DFT results

zinc-blende ZnS (F-43m)
functional: r2SCAN
shear modulus: 36 GPa
Young's modulus: 93 GPa
expt.: shear modulus 33 GPa (cubic, polycrystal, 293 K, isotropic average from single-crystal data), Young's modulus 74.5 GPa (Cleartran)